With PET-OMat-S (machine-learned potential), we obtain for Co1 Cu1 Ni1 (Imm2) an incompressibility of 180 GPa.